crystal	symmetry	functional	energy of formation [eV/atom]	experimental value
cubic Cu₃Se₂S₂	I2₁3	r²SCAN	0.0	-
GeTe	Pnma	r²SCAN	0.0	GeTe (R3m): formation enthalpy -32.64 kJ/mol (298 K)
TiTaRe2	Fm-3m	PBEsol	-0.4	-
MgGaON	Pca21	r²SCAN	-1.7	-